* P-substituted Rh(111) (one host atom replaced in the top layer): rev-vdW-DF2 h_P above the clean-surface top atomic plane -0.21 angstrom, distance of P from the ideal lattice position 0.21 angstrom, shortest P–Rh distance 2.48 angstrom, net charge on phosphorus (Bader partitioning) -0.07 e, maximum displacement of the host atoms 0.10 angstrom
* the reaction C2H2* → CHC* + H* on Co/Si-terminated CoSi(100): RPBE//rev-vdW-DF2 (remark: not checked against measurements) ΔE_r (each adsorbed species calculated separately) 0.45 eV
* aqueous [Sn(NH3)3(H2O)2]²⁺, roughly square pyramidal, singlet: B3LYP-D4/C-PCM with no outer waters largest harmonic vibrational wave number ν̃ 3839 cm-1
* interstitial H in amorphous In-Ga oxide (In:Ga = 1:2), 180-atom sample no. 1: HISS (remark: a learned potential made the glass; not checked against measurements) depth of the (+1/-1) level below the conduction band edge with each charge state at its most stable site and only the hydride counted at -1 -0.31 eV, (+1/-1) charge transition level below the conduction band minimum, between the most stable site of each charge state 0.03 eV
* decomposition of adsorbed CH3C(CH3)(O)NC(CH3)N to adsorbed CH3C(CH3)O and adsorbed CH3C(N)N on the Cu(111) surface: rev-vdW-DF2 (remark: not checked against measurements) ΔE_r (each adsorbed species calculated separately) 0.98 eV
* GaInO4Zn [P2/m], Zn_Ga defect, no cation disorder, net spin moment per supercell 1 μB in charge state 0 and 0 μB in charge state -1: HISS + one-dimensional multiphonon theory with HSE06 coupling (remark: other routes probably dominate; such values missed their lab check badly, and real capture can be far faster) direct non-radiative multiphonon capture cross-section for electrons at 300 K, defect initially in charge state 0 8.9e-22 cm²
* Mo atom inserted into amorphous Ti47N33O20, largest interstitial voids as initial sites, relaxed, arithmetic mean over sites: RPBE on r²SCAN geometries (remark: not checked against measurements; a learned potential made the glass; the glass settled further at some sites) solution energy with bulk molybdenum as the reference state 1.61 eV
* the gas-phase ion-pair formation e⁻ + iPrOH → OiPr⁺ (rearranged) + H⁻ + e⁻, parent molecule: isopropanol: PBE0-D3(BJ)//ωB97X-D3(BJ) (remark: not checked against measurements) reaction threshold energy from thermochemistry at 0 K 9.34 eV
* non-crystalline AlN, reaction Al-N + NH3 → Al-NH2 + H-N of one molecule with one Al-N bond, one Al–N bond (1.86 Å, chosen for a low saddle-point energy), Al under attack 4-fold coordinated by N, leaving N 4-fold by Al at 86°, 107° and 162° to the bond: r²SCAN on r²SCAN+rVV10 geometries (remark: barely checked against measurements; a learned potential made the glass; other bonds change too; probably about 0.2 eV too low, to judge by coupled cluster on molecules; the search is unsure in glasses with a metal; includes the molecule's move from another atom, where it may react more easily; next to no barrier is left with zero-point energy; the attacked bond doesn't fully break) energy barrier relative to the most stable pre-reaction complex at the bond 0.11 eV
* Si-terminated PtSi(011) surface with one Si atom at 3.1 Å depth replaced by Ni, off-site relaxation of Ni, indices for a cell with b < a < c: rev-vdW-DF2 h_Ni above the clean-surface top atomic plane -4.90 angstrom, distance of Ni from the ideal lattice position 1.84 angstrom, shortest Ni–Si distance 2.22 angstrom, shortest Ni–Pt distance 2.50 angstrom, net charge on nickel (Bader partitioning) -0.27 e, maximum displacement of the host atoms 0.29 angstrom
* acetic acid adsorbed on bare Ge(100), with buckled dimers (p(2×2)), associative (non-dissociative) adsorption at 0.78 nm⁻²: r²SCAN+rVV10 adsorption-induced deformation energy of the surface 0.11 eV, adsorbate distortion energy 0.19 eV, interaction term of the adsorption energy, with adsorbate and surface in their deformed geometries -1.30 eV, nonlocal dispersion component of E_ads -0.19 eV
* zinc-blende BP [F-43m], vacancy on P's site, charge +1, no free-carrier scattering: r²SCAN + T-matrix and Boltzmann transport (remark: this method missed its lab check on dopants that give free carriers; a lower structure may have been missed; this charge state may not be the stable one) phonon thermal conductivity at 300 K and a defect density of 1 × 10¹⁷ cm⁻³ 471 W/m-K, κ_lat(300 K) at a defect concentration of 1×10¹⁸ cm⁻³ 452 W/m-K, lattice heat conductivity for 1 × 10¹⁹ defects per cubic centimeter at 300 K 341 W/m-K, lattice contribution to the thermal conductivity at 300 K with 1 × 10²⁰ defects per cm³ 148 W/m-K, lattice thermal conductivity (LTC) with 1 × 10^21 defects/cm^3 at T = 300 K 47.2 W/m-K
* gas-phase reaction [Ga(OMe)]2 → 2 Ga(OMe): a collision-limit estimate on PBE0-D3(BJ) (remark: not checked against measurements) log10 of the upper limit to the high-pressure-limit rate constant (s⁻¹) at 200 °C 5.2, log10 of the upper limit to the high-pressure-limit rate constant (s⁻¹) at 300 °C 7.5, log10 of the upper limit to the high-pressure-limit rate constant (s⁻¹) at 400 °C 9.0
* GeRh2 [Pnma], r²SCAN meta-GGA geometry, axes labelled c, a, b from longest to shortest: r²SCAN + SOC areal ballistic conductance for transport normal to the (001) plane 0.503 ×10¹⁵ S/m², areal ballistic conductance for transport normal to the (100) plane 0.469 ×10¹⁵ S/m², areal ballistic conductance for transport normal to the (010) plane 0.462 ×10¹⁵ S/m², areal ballistic conductance for transport normal to the (110) plane 0.471 ×10¹⁵ S/m², areal ballistic conductance for transport normal to the (101) plane 0.492 ×10¹⁵ S/m², areal ballistic conductance for transport normal to the (011) plane 0.493 ×10¹⁵ S/m²
* vacancy-compensated Y-doped Pca2₁ Hf0.25Zr0.75O2, Y on 12.5% of cation sites and vacancies on 3.12% of O sites, zero stress, single Zr21Hf7Y4O62 SQS, single domain, axis 1 ∥ long axis, axis 3 ∥ P (fluorite reference): DFT-PBEsol (remark: not checked against measurements; a more distorted form of the stress-free polar phase is lower) e33 -0.83 C m⁻², e31 0.12 C m⁻², e32 -0.95 C m⁻², e15 0.20 C m⁻², e24 0.79 C m⁻²
* H interstitial in 2:1:1 (In:Ga:Zn) amorphous In-Ga-Zn oxide, 171-atom supercell, sample 6: HSE06 (relaxed in HSE06) + transition-state theory with r²SCAN prefactors (remark: a learned potential made the glass; the activation energy is too high, to judge by measurements) effective activation energy of defect diffusion, charge state +1, 100 to 400 °C 1.17 eV, log10 of the pre-exponential factor of the diffusion coefficient in cm²/s, q = +1, from 100 to 400 °C -1.9